Compound & System & Functional & Remark & ¹¹⁵In quadrupolar coupling constant C_Q [MHz] \\
\hline
amorphous InGaZnO4 of low density (5.24 g/cm³) & In atom (bonded to 5 O at 2.06 to 2.25 Å), defect-free, quenched sample 5 & HSE06 on r²SCAN geometries & such values missed their lab check, which had only other elements; a learned potential made the glass & -176 \\